Task: estimate the PET-MAD-S 1.6 (machine-learned potential) result for a sheet of Sb2TaNbS8 (remark: doubtful: the cell and its end members may not have kept one structure).
Answer: mixing energy relative to isostructural SbNbS4 and SbTaS4 sheets -0.762 meV per atom